DFT results

[r²SCAN+U] warwickite-type MgFeO(BO₃): ΔH_f = -2.48 eV per atom